Calculated properties

## CaGeP in P4/nmm
DFT-r2SCAN results
permittivity at 633 nm (ε1): 9.3
permittivity at 633 nm (ε2): 8.1